First-principles data

HSE06 on r²SCAN geometries run on amorphous InGaZnO4, O atom (bonded to 1 In, 1 Ga and 1 Zn; 3.47 Å from the defect) at an O vacancy holding one H (charge -1; as H on metal; the missing O was bonded to 3 In and 1 Ga; nearest metals Ga at 2.0 Å, Ga at 2.2 Å, In at 2.3 Å, In at 2.3 Å and In at 2.9 Å) (remark: such values missed their lab check; a learned potential made the glass; metals trap two of the electrons, and in HSE06 such forms are almost never as stable as charge +1; includes a lasting rearrangement of the glass) finished: ¹⁷O NMR quadrupolar coupling parameter C_Q = 5.35 MHz
LAK on r²SCAN geometries run on amorphous In-Ga-O with In:Ga = 3:1, O atom (bonded to 3 In at 2.06 to 2.11 Å) (the higher in coupling of 2 such), defect-free, melt-quenched sample 2 (remark: such values missed their lab check; a learned potential made the glass) finished: ¹⁷O NMR quadrupolar coupling parameter C_Q = 5.14 MHz
HSE06 on r²SCAN geometries run on amorphous In-Ga-Zn oxide (In:Ga:Zn = 5:1:3), O atom (bonded to 3 In; 2.92 Å from the defect) at interstitial H (charge -1; as H on metal; nearest metals In at 1.8 Å, In at 2.3 Å, In at 2.4 Å, Zn at 2.7 Å and In at 3.4 Å) (remark: such values missed their lab check; a learned potential made the glass; usually not the lowest form at this charge; includes a lasting rearrangement of the glass) finished: ¹⁷O NMR quadrupolar coupling parameter C_Q = 5.39 MHz
HSE06 on r²SCAN geometries run on a-InGaZnO (In:Ga:Zn = 1:3:2), O atom (bonded to 2 Ga and 1 Zn; 3.79 Å from the defect) at interstitial H (charge +1; as a hydroxyl; nearest metals Ga at 2.4 Å, Zn at 2.5 Å, Zn at 2.8 Å, Zn at 2.9 Å and Zn at 2.9 Å) (remark: such values missed their lab check; a learned potential made the glass) finished: ¹⁷O NMR quadrupolar coupling parameter C_Q = 5.63 MHz
r²SCAN with semicore states run on amorphous In-Zn-O with In:Zn = 1:3, O atom (bonded to 1 In and 4 Zn at 2.00 to 2.35 Å), defect-free, melt-quenched sample 4 (remark: such values missed their lab check; a learned potential made the glass) finished: ¹⁷O NMR quadrupolar coupling parameter C_Q = 2.65 MHz
HSE06 on r²SCAN geometries run on amorphous In-Ga-O with In:Ga = 1:1, O atom (bonded to 4 In; 2.25 Å from the defect) at an O vacancy (charge +2; the missing O was bonded to 2 In and 1 Ga; nearest metals In at 2.1 Å, In at 2.4 Å, Ga at 2.6 Å, Ga at 3.6 Å and In at 3.7 Å) (remark: such values missed their lab check; a learned potential made the glass; includes a lasting rearrangement of the glass) finished: ¹⁷O NMR quadrupolar coupling parameter C_Q = 2.16 MHz
HSE06 on r²SCAN geometries run on amorphous In-Zn-O with In:Zn = 1:1, O atom (bonded to 3 In and 1 Zn at 2.10 to 2.28 Å) (the lower in coupling of 2 such), defect-free, melt-quenched sample 1 (remark: such values missed their lab check; a learned potential made the glass; the sign means little, as η is near 1) finished: ¹⁷O NMR quadrupolar coupling parameter C_Q = -2.35 MHz
LAK on r²SCAN geometries run on Ga2O3 in the amorphous phase, O atom (bonded to 3 Ga at 1.86 to 2.09 Å), defect-free, melt-quenched sample 3 (remark: such values missed their lab check; a learned potential made the glass) finished: ¹⁷O NMR quadrupolar coupling parameter C_Q = 5.99 MHz
HSE06 on r²SCAN geometries run on amorphous In-Ga-Zn oxide (In:Ga:Zn = 1:3:6), O atom (bonded to 2 Ga and 1 Zn; 3.09 Å from the defect) at an O vacancy holding two H (charge 0; as two H on metals; the missing O was bonded to 1 Ga and 3 Zn; nearest metals Zn at 2.0 Å, Zn at 2.1 Å, Ga at 2.6 Å, Zn at 2.8 Å and Zn at 3.3 Å) (remark: such values missed their lab check; a learned potential made the glass) finished: ¹⁷O NMR quadrupolar coupling parameter C_Q = 5.07 MHz
HSE06 on r²SCAN geometries run on a-InGaZnO (In:Ga:Zn = 2:1:2), O atom (bonded to 2 In, 1 Ga and 1 Zn; 2.52 Å from the defect) at an O vacancy holding one H (charge +1; as H on metal; the missing O was bonded to 1 In, 1 Ga and 2 Zn; nearest metals Zn at 2.0 Å, Zn at 2.0 Å, Ga at 2.2 Å, In at 2.9 Å and Zn at 3.1 Å) (remark: such values missed their lab check; a learned potential made the glass; includes a lasting rearrangement of the glass) finished: ¹⁷O NMR quadrupolar coupling parameter C_Q = 2.97 MHz
HSE06 on r²SCAN geometries run on amorphous In2O3, O atom (bonded to 4 In; 3.05 Å from the defect) at an O vacancy holding two H (charge +2; as one H on metal and a hydroxyl; the missing O was bonded to 4 In; nearest metals In at 2.0 Å, In at 2.1 Å, In at 2.7 Å, In at 2.8 Å and In at 3.8 Å) (remark: such values missed their lab check; a learned potential made the glass; the sign means little, as η is near 1) finished: ¹⁷O NMR quadrupolar coupling parameter C_Q = -2.38 MHz
HSE06 on r²SCAN geometries run on a-InGaZnO (In:Ga:Zn = 3:1:2), O atom (bonded to 2 In and 1 Zn at 1.92 to 2.13 Å), defect-free, melt-quenched sample 2 (remark: such values missed their lab check; a learned potential made the glass; the sign means little, as η is near 1) finished: ¹⁷O NMR quadrupolar coupling parameter C_Q = 5.70 MHz
LAK on r²SCAN geometries run on a-InGaZnO (In:Ga:Zn = 1:1:4), O atom (bonded to 1 Ga and 2 Zn; 3.56 Å from the defect) at interstitial H (charge +1; as a hydroxyl; nearest metals Ga at 2.4 Å, Zn at 2.6 Å, In at 2.6 Å, Ga at 3.1 Å and Ga at 3.5 Å) (remark: such values missed their lab check; a learned potential made the glass) finished: ¹⁷O NMR quadrupolar coupling parameter C_Q = 4.70 MHz
r²SCAN run on amorphous In-Ga-Zn oxide (In:Ga:Zn = 10:1:1), O atom (bonded to 3 In; 2.59 Å from the defect) at an O vacancy (charge 0; the missing O was bonded to 3 In; nearest metals In at 1.8 Å, In at 1.8 Å, In at 3.0 Å, In at 3.2 Å and In at 3.5 Å) (remark: such values missed their lab check; a learned potential made the glass) finished: ¹⁷O NMR quadrupolar coupling parameter C_Q = 2.86 MHz, asymmetry parameter η of the electric field gradient tensor = 0.89
HSE06 on r²SCAN geometries run on amorphous In-Ga oxide (In:Ga = 1:2), O atom (bonded to 2 In and 1 Ga; 3.61 Å from the defect) at an O vacancy holding one H (charge -1; as H on metal; the missing O was bonded to 4 In; nearest metals In at 2.0 Å, In at 2.1 Å, In at 2.2 Å, In at 2.8 Å and Ga at 3.3 Å) (remark: such values missed their lab check; a learned potential made the glass; metals trap two of the electrons, and in HSE06 such forms are almost never as stable as charge +1) finished: ¹⁷O NMR quadrupolar coupling parameter C_Q = 6.09 MHz
LAK on r²SCAN geometries run on amorphous Ga-Zn oxide (Ga:Zn = 5:1), O atom (neighbours Ga at 1.83 Å (which has 5 O), Ga at 1.90 Å (4 O), Zn at 1.99 Å (4 O); 1.79 Å from the defect) at an O vacancy holding one H (charge -1; as H on metal; the missing O was bonded to 2 Ga and 2 Zn; nearest metals Ga at 1.4 Å, Ga at 1.7 Å, Ga at 2.1 Å, Ga at 3.0 Å and Ga at 3.6 Å) (remark: such values missed their lab check; a learned potential made the glass; metals trap two of the electrons, and in HSE06 such forms are almost never as stable as charge +1) finished: ¹⁷O NMR quadrupolar coupling parameter C_Q = 4.45 MHz, asymmetry parameter η of the electric field gradient tensor = 0.37
r²SCAN with semicore states run on amorphous In-Ga-Zn oxide (In:Ga:Zn = 3:2:1), O atom (bonded to 2 In and 1 Zn at 2.06 to 2.08 Å), defect-free, quenched sample 1 (remark: such values missed their lab check; a learned potential made the glass) finished: ¹⁷O NMR quadrupolar coupling parameter C_Q = 4.57 MHz
HSE06 on r²SCAN geometries run on amorphous In-Ga-Zn oxide (In:Ga:Zn = 2:1:1), O atom (bonded to 1 In and 2 Ga at 1.84 to 2.15 Å), defect-free, quenched sample 6 (remark: such values missed their lab check; a learned potential made the glass) finished: ¹⁷O NMR quadrupolar coupling parameter C_Q = 5.24 MHz
r²SCAN run on a-InGaZnO (In:Ga:Zn = 1:2:1), O atom (bonded to 2 In and 1 Ga; 3.19 Å from the defect) at an O vacancy (charge 0; the missing O was bonded to 1 In and 2 Ga; nearest metals In at 1.6 Å, Ga at 1.7 Å, Ga at 2.1 Å, Ga at 3.5 Å and Ga at 3.7 Å) (remark: such values missed their lab check; a learned potential made the glass) finished: ¹⁷O NMR quadrupolar coupling parameter C_Q = 3.90 MHz, asymmetry parameter η of the electric field gradient tensor = 0.04
LAK on r²SCAN geometries run on a-InGaZnO (In:Ga:Zn = 2:2:1), O atom (bonded to 1 In and 2 Ga at 1.85 to 2.27 Å), defect-free, melt-quenched sample 5 (remark: such values missed their lab check; a learned potential made the glass) finished: ¹⁷O NMR quadrupolar coupling parameter C_Q = 5.07 MHz